DFT results

r²SCAN gives In3AlN3As (Cm) (remark: without LO-TO splitting) a highest phonon wavenumber at q = 0 (without LO–TO splitting) of 641 cm^-1.

r2SCAN+D3(BJ) predicts that ZrSe2S6 (C2/m) has a formation energy per atom of -0.44 eV/atom.

mBEEF predicts that rhombohedral C2 In1 O6 Rb1 (R3̄) (remark: doubtful) has an electron effective mass of 0.91 m₀.

LDA predicts that cubic Ag4 F3 H1 (Pm3̄m) has a harmonic mean of the directional hole effective masses of 0.456 m₀.

HSE06 predicts that LaGaSe2 (P21) (at 1 GPa) has a V/N of 24.6 Å³ per atom.

optB88-vdW predicts that monoclinic Ag2 Al2 Cu3 (C2/m) (-3% uniaxial strain along [001], other dimensions held) has an electronic density of states near the Fermi level (within about 0.2 eV) of 0.260 states/eV per atom.

HSE06 predicts that triclinic Ag1 Cd1 Cu1 S3 Se1 Sn1 (P1) has a theoretical smallest direct gap of 1.118 eV.

PBEsol gives defect chalcopyrite zinc gallium telluride (I4̄) a V/N of 29.6 Å³ per atom.

PET-OMat-S (machine-learned potential) predicts that CdHgZn2S4 (Amm2) has a formation energy per atom of -0.58 eV/atom.

PBEsol predicts that tetragonal Ge1 Nb2 Si1 Ta2 (P4mm) (remark: without LO-TO splitting) has a highest phonon wavenumber at q = 0 (without LO–TO splitting) of 398 cm^-1.

HSE06 predicts that LaNi2P2 (I4/mmm) has a formation energy per atom of -1.10 eV/atom.

HSE06 predicts that NaGeAs (R3m) has a theoretical smallest direct gap of 1.194 eV.